Simulation summary

[PET-MAD-S 1.6+D3(BJ) (machine-learned potential)] Ba2LaAuO6 [Fm-3m]: volume = 15.8 Å^3/atom
[DFT (PBEsol)] MgIn₂Sc₃Cu₆ [Immm]: polycrystalline longitudinal sound velocity = 4.947 km s⁻¹, S-wave velocity of the polycrystalline material = 2.639 km s⁻¹, θD from the mean sound velocity = 350.4 K
[PET-MAD-S 1.6+D3(BJ) (machine-learned potential)] ordered GaP₀.₅As₀.₃₇₅Sb₀.₁₂₅ [P3m1]: formation energy = -0.41 eV per atom
[PET-OMat-S (machine-learned potential)] ordered AgIn₀.₅Ga₀.₅O₂ [Pmma] (remark: without LO-TO splitting): top zone-centre optical mode = 623 cm⁻¹
[DFT (PBEsol)] HfTaW₂C₄ [Cmmm]: formation energy = -0.35 eV per atom
[DFT (r2SCAN)] BaYZn₄ [Immm]: crystallographic density Dx = 5.681 g/cm³, mean nearest-neighbour distance = 2.759 angstrom, lattice constant a = 4.073 angstrom, lattice constant b = 8.199 angstrom, unit-cell parameter c = 8.540 angstrom, average distance from the Ba site to its 12 nearest neighbors = 3.412 angstrom
[DFT (PBEsol)] CaSnN₂ [I-42d] (remark: without LO-TO splitting): top zone-centre optical mode = 647 cm⁻¹
[DFT (PBEsol)] Ag2PbGeCl6 [R3]: single-crystal elastic constant C33 = 26.32 GPa, single-crystal elastic constant C44 = 5.05 GPa, Poisson's ratio (Voigt–Reuss–Hill average) = 0.420, polycrystalline longitudinal sound velocity = 2.508 km s⁻¹, S-wave velocity of the polycrystalline material = 0.931 km s⁻¹, θD from the mean sound velocity = 106.5 K
[hybrid DFT (HSE06)] BaZnIn₃ [I-4m2]: volume = 28.2 Å^3/atom
[DFT (r2SCAN)] ScNbO4 [C2/c]: effective mass of electrons = 1.55 m_0
[HSE12s] AuBO₂ [C2/m], same cell size and shape as AgBO₂ (remark: without LO-TO splitting): top zone-centre optical mode = 1274 cm⁻¹
[DFT (r2SCAN)] AuGaSe₂ [P4₂/m], biaxial ε∥ = +1%, (110) plane: strain energy per atom = 0.647 meV per atom, mean in-plane normal stress in the tension-positive convention = 0.334 GPa